a-InZnO (In:Zn = 2:1), In atom (bonded to 5 O and 1 H; to 6 O without the defect; 2.11 Å from the defect) at an O vacancy holding one H (charge +1; as H on metal; the missing O was bonded to 3 In and 1 Zn; nearest metals In at 2.1 Å, In at 2.2 Å, In at 2.5 Å, Zn at 2.7 Å and In at 3.6 Å) by r2SCAN (remark: not checked against measurements; a learned potential made the glass; includes a lasting rearrangement of the glass; without the cell's charged background, about 0.2 eV higher per unit of positive charge; with the core hole its sign may differ) -> initial-state In 1s core-level shift (CLS) from the mean In binding energy in the defect-free film -0.06 eV, ΔEB(In 1s, initial state) with respect to the same site in the defect-free cell 0.35 eV